Simulation summary

Formula	Space group	Case	Theory	Remark	Result
Ir3NiSi2	Pmc21	Ga substituting for Si (next to 9 Ir and 1 Ni), 1 in 8	DFT (r2SCAN)	-	length of lattice vector a 3.944 Å; lattice constant b 7.486 Å; lattice parameter c 5.281 Å; mean distance between the dopant and its 10 nearest neighbours 2.624 Å; relative change in volume per atom 0.434 %
intermetallic La₄Co₂Zn₂Cd	P2/m	-	MACE-MPA-0 (machine-learned potential)	-	G_Hill 21.47 GPa; VRH-averaged elastic modulus E 55.65 GPa; largest normal-mode wavenumber at the simulation cell's Brillouin-zone center 155.3 cm-1; Poisson's ratio (Voigt–Reuss–Hill average) 0.296; longitudinal wave speed cL in a polycrystal 3.275 km s⁻¹; aggregate shear-wave velocity VS 1.763 km s⁻¹
WMoSe₂Te₂	Pmm2	neutral tellurium vacancy defect (next to 3 Mo), 24 atoms/cell	RS-DDH	-	calculated widest gap in the density of states around EF 0.355 eV; calculated E_gap (HOMO-LUMO) 0.355 eV
intermetallic HfZr₂Pt₃Al₃	Amm2	-	PET-MAD-S 1.6 (machine-learned potential)	doubtful: it relaxed to a cell whose proportions differ from the given one's by over 8%	aggregate shear-wave velocity VS 2.227 km s⁻¹; θD from the mean sound velocity 286.0 K
Zr₅P₂S₄	R3̄m	substitutional carbon on the phosphorus site, 1-in-6 replacement	DFT (r2SCAN)	doubtful: it includes the strain energy of another functional's geometry	substitution energy 1.11 eV
intermetallic Co₈Pt	I4/mmm	-	PET-OMat-S (machine-learned potential)	-	mean atomic volume 11.5 A^3/atom
intermetallic BaZnInGa₂	Imm2	-	DFT (PBEsol)	without LO-TO splitting	highest optical phonon frequency at Γ 191 cm-1
intermetallic ZrAuIn	P6₃/mmc	neutral indium vacancy defect, 36-atom supercell, referenced to the pure elements	DFT (r2SCAN)	-	formation energy 0.91 eV